First-principles data

Calculations on Mg4STe3 (R3m, #160) with DFT (PBEsol) (remark: without LO-TO splitting) yield a maximum zone-center phonon frequency (no LO-TO splitting) of 358 cm⁻¹.
With DFT (PBEsol), we obtain for Ba2ZnSbO6 (Fm-3m, #225) a calculated band-gap energy of 0.00 eV.
With DFT (r2SCAN), we obtain for LiScPtSi (F-43m, #216) (+2% biaxial strain in the (001) plane, other dimensions held) an average nearest-neighbor distance ⟨d_NN⟩ of 2.712 Å, a shortest Si nearest-neighbour distance of 2.712 Å and a maximum first-shell bond length around silicon of 2.712 Å.
With SevenNet-0 (machine-learned potential), we obtain for Zr2TiVN4 (I4/mmm, #139) (remark: not the ground state) a wavenumber of the lowest-lying optical phonon at the Brillouin zone centre (negative if imaginary) of 110.1 cm⁻¹.
Calculations on Nb2TaMo (Fm-3m, #225) with DFT-LDA yield a calculated band-gap energy of 0.00 eV.
Calculations on Hf2N2S (I4/mmm) with SG4 yield an atomic volume of 19.6 A^3/atom.
Calculations on InGaAl2P4 (Amm2, #38) with PET-OMAD-S (machine-learned potential) yield an atomic volume of 21.5 A^3/atom.
With DFT (r2SCAN), we obtain for TiAg5 (P-62m, #189) an atomic volume of 17.0 A^3/atom.